Computed values

Calculations on Mg2GeO4 [Fd-3m] (+3% uniaxial strain along [001], other dimensions held) with PBEsol yield a lowest zone-center optical phonon frequency (negative if imaginary) of 189.5 cm^-1.

Calculations on BaAl2SiSe6 [P1] (+1.2% biaxial strain in the (010) plane) with HSE06 yield a lowest zone-center optical phonon frequency (negative if imaginary) of 40.46 cm^-1.

With PET-OMat-S (machine-learned potential), we obtain for Ta2WNb2C5 [P3m1] a lowest zone-center optical phonon frequency (negative if imaginary) of 61.12 cm^-1.

Calculations on orthorhombic Y<sub>4</sub>AsBiSb<sub>2</sub> [Cmmm] (-1.2% biaxial strain in the (001) plane) with HSE06 yield a lowest zone-center optical phonon frequency (negative if imaginary) of 64.56 cm^-1.

With MACE-MPA-0 (machine-learned potential), we obtain for Ba2Pd [I4/mmm] a lowest zone-center optical phonon frequency (negative if imaginary) of 32.34 cm^-1.

With PET-OMat-S (machine-learned potential), we obtain for hexagonal ZrYB<sub>4</sub> [P6/mmm] a lowest zone-center optical phonon frequency (negative if imaginary) of 190.4 cm^-1.

Calculations on tetragonal Fe<sub>2</sub>YP<sub>2</sub> [I4/mmm] with HSE06 yield a lowest zone-center optical phonon frequency (negative if imaginary) of 175.6 cm^-1.

Calculations on 1T-NiTe<sub>2</sub> [P-3m1] with LDA yield a lowest zone-center optical phonon frequency (negative if imaginary) of 89.98 cm^-1.

With PBEsol, we obtain for tetragonal Pt<sub>2</sub>Mn<sub>3</sub> [P4/mmm] (+2% uniaxial strain along [100], other dimensions held) (remark: not the ground state; doubtful) a lowest zone-center optical phonon frequency (negative if imaginary) of 49.67 cm^-1.

Calculations on orthorhombic In<sub>2</sub>Cd<sub>2</sub>Zn<sub>3</sub>S<sub>8</sub> [F222] (-2.4% biaxial strain in the (001) plane) with PET-OMat-S+D3(BJ) (machine-learned potential) yield a lowest zone-center optical phonon frequency (negative if imaginary) of 37.86 cm^-1.

With r2SCAN, we obtain for IrRhZnAl [F-43m] (-2.4% biaxial strain in the (110) plane) a lowest zone-center optical phonon frequency (negative if imaginary) of 179.6 cm^-1.

Calculations on cubic double perovskite NbAlSr<sub>2</sub>O<sub>6</sub> with PBEsol yield a lowest zone-center optical phonon frequency (negative if imaginary) of -35.47 cm^-1.

With r2SCAN, we obtain for monoclinic AlScO<sub>3</sub> [P2<sub>1</sub>/m] (+3% biaxial strain in the (100) plane) a lowest zone-center optical phonon frequency (negative if imaginary) of 127.2 cm^-1, an average ε<sub>∞</sub> of 3.342 and a mean long-wavelength refractive index of 1.828.

Calculations on cubic AuBa<sub>2</sub>As [Fm-3m] with WC yield a lowest zone-center optical phonon frequency (negative if imaginary) of 66.90 cm^-1.

Calculations on tetragonal Ni<sub>2</sub>HfSi<sub>2</sub> [I4/mmm] with PBEsol yield a lowest zone-center optical phonon frequency (negative if imaginary) of 139.9 cm^-1.

With r2SCAN, we obtain for CaCdSn2O6 [Imm2] a lowest zone-center optical phonon frequency (negative if imaginary) of 61.63 cm^-1, an average ε<sub>∞</sub> of 4.235 and a mean long-wavelength refractive index of 2.058.

With PBEsol, we obtain for monoclinic VCa<sub>5</sub>O<sub>6</sub> [C2/m] (+1% uniaxial strain along [010]) (remark: not the ground state) a lowest zone-center optical phonon frequency (negative if imaginary) of 185.0 cm^-1.

Calculations on rhombohedral AgSiP [R3m] with PET-OMat-S+D3(BJ) (machine-learned potential) yield a lowest zone-center optical phonon frequency (negative if imaginary) of 78.27 cm^-1.

With SevenNet-0 (machine-learned potential), we obtain for Ti4In3 [P6/mmm] a lowest zone-center optical phonon frequency (negative if imaginary) of 59.54 cm^-1.

With PBEsol, we obtain for monoclinic Sc<sub>3</sub>Na<sub>2</sub>RbS<sub>6</sub> [Cm] a lowest zone-center optical phonon frequency (negative if imaginary) of 91.72 cm^-1, an average ε<sub>∞</sub> of 6.077 and a mean long-wavelength refractive index of 2.465.

Calculations on NaAg3ZrSe4 [P-43m] with PBEsol yield a lowest zone-center optical phonon frequency (negative if imaginary) of 39.12 cm^-1, an average ε<sub>∞</sub> of 5.995, a mean long-wavelength refractive index of 2.449 and a birefringence Δn (n<sub>e</sub> − n<sub>o</sub>) of 0.000.

Calculations on tetragonal AlZr<sub>2</sub>Sb<sub>3</sub> [P-4m2] with PBEsol yield a lowest zone-center optical phonon frequency (negative if imaginary) of 86.82 cm^-1, an ab-plane electron-phonon resistivity at 300 K of 20.33 μΩ cm, a phonon-limited resistivity along the c axis at 300 K of 136.5 μΩ cm, an electron-phonon coupling strength λ of 0.324 and an electron MFP at 300 K of 8.659 nm.

With PET-OMAD-S (machine-learned potential), we obtain for rhombohedral SnLiAs [R-3m] (-1% biaxial strain in the (10-10) plane) a lowest zone-center optical phonon frequency (negative if imaginary) of 64.86 cm^-1.

Calculations on rhombohedral Lu<sub>6</sub>TeO<sub>12</sub> [R-3] with r2SCAN yield a lowest zone-center optical phonon frequency (negative if imaginary) of 86.37 cm^-1.